Computed values

SiC in P63mc, interstitial B at the Si core of the basal 90° Shockley partial, 4H polytype, Burgers vector 1/3⟨1-100⟩, line along ⟨11-20⟩, glide plane (0001), core structure: glide set, with the double-period reconstruction, one defect per 12.3 Å of line
functional: HSE06 on r²SCAN geometries
remark: not checked against measurements
bulk defect level (+2/+1) above E_v: 1.48 eV
bulk defect level (+1/-1) above E_v: 2.61 eV